Computed values

formula	space group	functional	theoretical largest eigenvalue gap in the neighborhood of the Fermi level [eV]	theoretical gap between the highest occupied and lowest unoccupied levels [eV]
RbAg3Se2	C2/m	M06-SX	1.031	1.031
Cs2NbSBr5	I4mm	hybrid DFT (HSE06)	2.420	2.420